formula & space group & case & theory & remark & result \\
\hline
Sr4PdZn3 & Pmm2 & neutral Zn interstitial, 32-atom cell & r2SCAN & - & largest host-atom relaxation distance 0.605 Å \\
HfRuGa & P6̄2m, no. 189 & - & PBEsol & - & ΔE_f -0.64 eV/atom \\
Sr₂Ni₃ & - & (110)-oriented film, about 9 Å thick & PBEsol & - & unit-cell edge length a 5.675 Å; length of lattice vector b 7.655 Å; average nearest-neighbor distance 2.533 Å; height difference Δz between the highest and lowest atoms 8.421 Å \\
Sc4Zn & I4/mmm & - & r2SCAN & - & average volume per atom 22.6 Å3/atom \\
NiAs-type palladium monotelluride & - & Bi replacing Pd, 12.5% Bi & r2SCAN & - & DOS within ~0.4 eV of E_F 0.536 states/eV per atom \\
Mo8Cr & I4/mmm & - & r²SCAN+rVV10 & - & average volume per atom 15.1 Å3/atom \\
Rh3Ni & I4/mmm & - & r2SCAN & doubtful & ΔE_f 0.02 eV/atom \\
(110) Cs₂NaTiF₆ surface & Fm3̄m, no. 225 & 9.3 Å film & HSE06 & - & ionization potential (IP) 4.15 eV \\
(001) ordered LiTe₀.₅S₁.₅ surface & P2₁/c, no. 14 & 3.8 Å film & r2SCAN & - & electron affinity χ 3.85 eV \\
(010) ordered MgS₀.₂Se₀.₈ surface & Immm, no. 71 & 10.8 Å film & HSE06 & - & computed minimum direct energy gap 3.228 eV \\
HfTa₂WSi₂ & Fmm2, no. 42 & Ge replacing Si, 1 in 12 & HSE06 & - & DOS within ~0.4 eV of E_F 0.445 states/eV per atom \\
(0001) Sc₄IrNi₂ surface & R3̄m, no. 166 & 7.2 Å film & HSE06 & - & work function φ 2.76 eV \\
Cs₂NaGaF₆ & R3̄m, no. 166 & Sr replacing Cs (19-fold site), 1 in 8 & HSE06 & - & unit-cell edge length a 6.314 Å; c 30.71 Å; average distance from the impurity site to the 19 nearest atoms 3.455 Å; atomic volume change ΔΩ/Ω_0 1.121 % \\
(100) Pd₂CuAl surface & I4/mmm, no. 139 & 8.0 Å film & HSE06 & doubtful: it includes the strain energy of another functional's geometry & surface formation energy 1.59 J m-2 \\
Si₃GeSn₂ & P3m1, no. 156 & Sb replacing Sn (site 1 of 4), 1 in 12 & LDA & - & DOS within ~0.4 eV of E_F 0.209 states/eV per atom \\
Zr₂MnCu & P4/mmm, no. 123 & - & PET-OMat-S (machine-learned potential) & - & G_VRH 35.61 GPa; E_VRH 97.64 GPa; elastic stiffness c11 209.4 GPa; elastic stiffness c12 81.23 GPa; elastic stiffness c13 105.2 GPa; elastic stiffness c33 143.6 GPa \\